Simulation summary

| crystal | symmetry | method | volume [A^3/atom] |
|---|---|---|---|
| monoclinic Sc₂Al₃SiGe | Cm | BEEF-vdW | 17.4 |
| trigonal NaCu₄SeS₃ | P3m1 | DFT-PBEsol | 17.0 |
| Cu8Ni4In3Sn | I4mm | DFT-r2SCAN | 13.4 |
| tetragonal HfZr₃Ir₄Sb₄ | P4̄2m | DFT (LDA) | 20.9 |